Simulation summary

| Compound | Case | Theory | Remark | Result |
|---|---|---|---|---|
| freestanding (112)-oriented tetragonal ZrO2 (P42/nmc) thin film with a thickness of 16 cation layers | Miller indices referred to a 3.6 × 3.6 × 5.2 Å cell, clean surface | r²SCAN+rVV10 | not checked against measurements | average nearest-neighbour bond length in cation plane 1 counted inwards from the surface (mean of upper and lower faces) 2.090 angstrom; average nearest-neighbour bond length in cation plane 2 counted inwards from the surface (mean of upper and lower faces) 2.116 angstrom; average nearest-neighbour bond length in cation plane 3 counted inwards from the surface (mean of upper and lower faces) 2.167 angstrom; average nearest-neighbour bond length in cation plane 4 counted inwards from the surface (mean of upper and lower faces) 2.141 angstrom; average nearest-neighbour bond length in cation plane 5 counted inwards from the surface (mean of upper and lower faces) 2.163 angstrom; average nearest-neighbour bond length in cation plane 6 counted inwards from the surface (mean of upper and lower faces) 2.153 angstrom |
| free-standing HfO2 slab (parent phase: polar orthorhombic Pca21, orientation: (101), cation layers: 4) | polar direction c, 36 Å² surface cell with 1 F⁻ attached to the positive face and 1 O exchanged for F on the negative face | r²SCAN+rVV10 | not checked against measurements | mean bond length in cation plane 1 from the P+ surface 2.048 angstrom; mean bond length in cation plane 2 from the P+ surface 2.135 angstrom; mean bond length in cation plane 3 from the P+ surface 2.133 angstrom; mean bond length in cation plane 4 from the P+ surface 2.045 angstrom |